Simulation summary

1. amorphous mixed oxide of indium, gallium and zinc in the atomic proportions 5:1:6, O atom (bonded to 1 Ga and 2 Zn; to 1 In, 1 Ga and 2 Zn without the defect; 3.75 Å from the defect) at an O vacancy holding one H (charge -1; as H on metal; the missing O was bonded to 2 In and 2 Zn; nearest metals Zn at 2.0 Å, Zn at 2.1 Å, In at 2.1 Å, In at 2.3 Å and In at 3.7 Å): DFT-r2SCAN (remark: not checked against measurements; a learned potential made the glass; metals trap two of the electrons, and in HSE06 such forms are almost never as stable as charge +1; includes a lasting rearrangement of the glass; without the cell's charged background, about 0.2 eV higher per unit of positive charge; with the core hole its sign may differ) initial-state chemical shift of the O 1s binding energy from its mean in the defect-free film -0.04 eV, initial-state O 1s core-level shift (CLS) from the same atom's binding energy in the pristine structure -0.35 eV
2. amorphous In-Ga-Zn oxide (In:Ga:Zn = 1:3:2), O atom (bonded to 1 Ga and 3 Zn; 3.20 Å from the defect) at an O vacancy (charge 0; the missing O was bonded to 1 In, 1 Ga and 2 Zn; nearest metals Ga at 1.5 Å, Zn at 1.5 Å, Zn at 2.3 Å, In at 2.7 Å and Ga at 3.4 Å): DFT-r2SCAN (remark: not checked against measurements; a learned potential made the glass; with the core hole its sign may differ) initial-state chemical shift of the O 1s binding energy from its mean in the defect-free film 0.61 eV, initial-state O 1s core-level shift (CLS) from the same atom's binding energy in the pristine structure 0.03 eV
3. glassy InGaZnO4, O atom (bonded to 1 In and 2 Zn; to 2 In and 2 Zn without the defect; 2.67 Å from the defect) at interstitial H (charge -1; as H on metal; nearest metals Zn at 1.8 Å, In at 1.8 Å, In at 2.6 Å, In at 3.2 Å and Ga at 3.3 Å): DFT-r2SCAN (remark: not checked against measurements; a learned potential made the glass; usually not the lowest form at this charge; includes a lasting rearrangement of the glass; without the cell's charged background, about 0.2 eV higher per unit of positive charge; with the core hole its sign may differ) initial-state chemical shift of the O 1s binding energy from its mean in the defect-free film -0.39 eV, initial-state O 1s core-level shift (CLS) from the same atom's binding energy in the pristine structure -0.51 eV
4. amorphous mixed oxide of indium, gallium and zinc in the atomic proportions 2:1:1, O atom (bonded to 1 In, 1 Ga and 1 Zn; 2.52 Å from the defect) at interstitial H (charge -1; as a hydroxyl; nearest metals Ga at 2.3 Å, Zn at 2.5 Å, In at 2.7 Å, In at 2.8 Å and Zn at 2.8 Å): DFT-r2SCAN (remark: not checked against measurements; a learned potential made the glass; it may ionize in a larger cell; metals trap two of the electrons, and in HSE06 such forms are almost never as stable as charge +1; includes a lasting rearrangement of the glass; without the cell's charged background, about 0.2 eV higher per unit of positive charge; with the core hole its sign may differ) initial-state chemical shift of the O 1s binding energy from its mean in the defect-free film -0.35 eV, initial-state O 1s core-level shift (CLS) from the same atom's binding energy in the pristine structure 0.13 eV